Calculated properties

crystal	space group	functional	m_h (∥ ab) [m_0]
TlMn₂Br₆	P3̄1m	r2SCAN+U+rVV10	1.1